Calculated properties

otherwise H-terminated Si(001)-(2×1), reaction SiH2Cl2(g) → SiHCl2* + H* (dissociative adsorption) at the two atoms of one dimer (bare Ge and bare Ge), cell cross-section 2.36 nm² parallel to the surface by r2SCAN+rVV10 -> d(Si–Ge) at the TS (bond formed) 2.73 Å, d(H–Ge) at the TS (bond formed) 1.72 Å, R(Si-H) in the transition-state geometry, bond broken 1.66 Å, minimum possible magnitude of the imaginary frequency at the saddle point 91 cm-1
otherwise H-terminated Ge(001)-(2×1), reaction SiH3Cl(g) → SiH2Cl* + H* (dissociative adsorption) at the two atoms of one dimer (bare Ge and bare Ge), cell cross-section 2.56 nm² parallel to the surface by r2SCAN+rVV10 -> d(Si–Ge) at the TS (bond formed) 2.63 Å, d(H–Ge) at the TS (bond formed) 1.68 Å, R(Si-H) in the transition-state geometry, bond broken 1.75 Å, minimum possible magnitude of the imaginary frequency at the saddle point 121 cm-1